A Pb_Mo center in 2H-molybdenum(IV) selenide was studied in DD-RSH-CAM (remark: this charge state isn't settled), where its nearest-neighbor Pb-Se distance (charge state -3) equals 2.69 Å and its displacement of Pb from the lattice site in charge state -3 equals 0.11 Å.